First-principles data

compound & theory & remark & result \\
\hline
a Σ3(111) grain boundary in Cu with Si for its roomy atom and its tight atom taken out, in a 3-fold cell & r2SCAN (CP2K, on a learned potential's structure) & - & grain boundary specific resistivity 0.4001 fΩ m² \\
oxygen on Co(0001), after 10 L of O2 at 300 K & the mean of r2SCAN and BEEF-vdW & a bulk oxide is more stable & E$_{ads}$ of the last O atoms -2.20 eV; average oxygen chemisorption energy -2.46 eV \\
Σ17(530) grain boundary in Cu with S in hole 1, in a 2-fold cell & PET-MAD (a learned potential) & - & segregation energy per point defect -0.57 eV; grain boundary energy 0.784 J m⁻²; excess volume per unit grain boundary area 0.456 Å \\
oxygen on Zr(0001), after 3 L of O2 at 600 K & the mean of r2SCAN and BEEF-vdW & - & E$_{ads}$ of the last O atoms -6.04 eV; average oxygen chemisorption energy -6.02 eV \\
O$_2$ on 3/4 ML O/Ti(0001) & r2SCAN (our DFT code) & - & activation barrier for dissociation of O$_2$ 0.00 eV; dissociative adsorption energy of O$_2$ -10.6 eV; surface work function (WF) before interaction with the incident O$_2$ 4.63 eV \\
B for Si in the film (site 11, with 7 Ti and 2 Si as neighbours) at a contact of amorphous Ti0.50Si0.50 on Si, sample 8 & r2SCAN (VASP, relaxed, force limit: 0.01) & - & segregation energy E$_{seg}$ from the bulk -0.62 eV; electron barrier height shift -0.0263 eV; volume change on adding the dopant -6.32 Å^3 \\
S substituted for Ge in an amorphous Ti$_{0.50}$(Si,Ge)0.50 contact layer on Si$_{0.5}$Ge$_{0.5}$ (wide sample 3, site 8, 4 Ti and 2 Ge neighbors) & a tunnelling model on r2SCAN (VASP, relaxed, k points: 3) & - & log₁₀ of the contact resistance-area product in Ω·cm² -8.98 \\
Ru (10$\bar{1}$4) grain boundary with C at interstitial sites 1 and 3 and O at interstitial site 2 & PET-MAD (a learned potential) & - & segregation energy per point defect -1.06 eV; grain boundary energy -0.284 J m⁻²; excess volume per unit grain boundary area 0.755 Å \\